r2SCAN+D3(BJ) gives Sn4H6Cl10Si4 (P-1) a ΔEf of -0.62 eV atom⁻¹.

r2SCAN+rVV10 predicts that TiRuFeGe (F-43m, #216) (remark: doubtful) has an electron effective mass of 1.29 m_e.

PBEsol predicts that K2HfHF5 (Amm2) (at 8 GPa) has a volume per atom of 11.9 Å³ per atom.

HSEsol predicts that A15 V₃Au (uniaxially strained by +1% along [001]) has a DOS within ~0.2 eV of EF of 0.629 states/eV per atom.